Computed values

Crystal & System & Method & Remark & Result \\
\hline
O(ads) on the Ir (100) facet & 1.7 O atoms/nm², most stable site & rev-vdW-DF2 & the real surface reconstructs, unlike this one & vibrational frequency of O in the fixed host (lowest of three modes) 112 cm⁻¹; vibrational frequency of O in the fixed host (middle of three modes) 435 cm⁻¹; vibrational frequency of O in the fixed host (highest of three modes) 524 cm⁻¹ \\
transition state for diffusion of O into the Si-terminated tetragonal WSi$_2$(112) surface & the most weakly bound atom of an adsorbed layer of 4.8 O atoms/nm² (4 per cell), with the others left on the surface, between its most stable site up to 2.15 Å deep and that 2.15 to 4.3 Å deep & rev-vdW-DF2 & - & vibrational frequency of O in the fixed host (lower of two modes across the path) 421 cm⁻¹; vibrational frequency of O in the fixed host (higher of two modes across the path) 626 cm⁻¹ \\
additional O atom in a-Zr$_{41}$Si$_{11}$N$_{48}$ & in one cell, at the most stable site, with nearby atoms Si 1.71, Zr 2.24, Zr 2.27, Zr 2.29 Å away & r2SCAN meta-GGA & a most stable site has a host atom moved to another place, and a lower one may have been missed; a learned potential made the glass & vibrational frequency of O in the fixed host (lowest of three modes) 379 cm⁻¹; vibrational frequency of O in the fixed host (middle of three modes) 402 cm⁻¹; vibrational frequency of O in the fixed host (highest of three modes) 633 cm⁻¹ \\
atomic O on the Mo/Si-terminated tetragonal MoSi2(110) surface & 1.9 O atoms/nm², most stable site & rev-vdW-DF2 & - & vibrational frequency of O in the fixed host (lowest of three modes) 221 cm⁻¹; vibrational frequency of O in the fixed host (middle of three modes) 322 cm⁻¹; vibrational frequency of O in the fixed host (highest of three modes) 502 cm⁻¹ \\